DFT results

hcp Tb (P6₃/mmc) was studied in DFT-PBEsol (remark: 4f moments left out), where its m_spin(Tb) equals 0.00 μB. As measured, it has an ordered moment of 9.5 μB (hcp, for Tb, neutron diffraction).